Computed values

When the point defect Mg_{Sn} in rutile stannic oxide (space group #136) (charge 0, spin 1, about C2v symmetry, nucleus: O with 2 Sn at 2.15 to 2.18 Å and 1 Mg at 2.22 Å, with the most spin, mean of 2 alike) is calculated with PBEsol on HSE06 geometries (remark: not a gapped ground state in this method), the ¹⁷O hyperfine coupling (Axx + Ayy + Azz)/3 is -10.4 MHz, the anisotropic ¹⁷O hyperfine coupling constant b (A∥ = a + 2b) is -42.0 MHz, the ¹⁷O quadrupolar coupling constant CQ is -6.57 MHz and the atomic spin population (Voronoi partitioning) is 0.588 electrons.